ordered MoSSe₀.₅Te₀.₅ (P3m1, trigonal), under biaxial strain of +2.4% in the (0001) plane, other dimensions fixed; PET-OMat-S+D3(BJ) (machine-learned potential); energy relative to the unstrained structure 15.34 meV per atom; mean in-plane stress σ∥ (positive = tensile) 5.040 GPa
MoPt2-type VPt₂, (100) plane strained biaxially by -1.2%; PET-OMat-S (machine-learned potential); energy relative to the unstrained structure 5.737 meV per atom; mean in-plane stress σ∥ (positive = tensile) -5.224 GPa
BaPbTi₂O₆ (Amm2, orthorhombic), uniaxially strained by -1.6% along [001]; MACE-MPA-0 (machine-learned potential); energy relative to the unstrained structure 1.326 meV per atom; uniaxial stress (tension positive) -2.052 GPa
Fe₃Co₂ (C2/m, monoclinic), under biaxial strain of +2% in the (010) plane, other dimensions fixed; EAM (force field); energy relative to the unstrained structure 10.78 meV per atom; mean in-plane stress σ∥ (positive = tensile) 7.282 GPa